| Compound | Case | Theory | Effective polar optical phonon energy [meV] | Longitudinal elastic constant c<sub>l</sub> (input to AMSET) [GPa] |
|---|---|---|---|---|
| chalcopyrite AlCuSe<sub>2</sub> | temperature: 300, carriers: holes, doping: 19 | r2SCAN | 40 | 114 |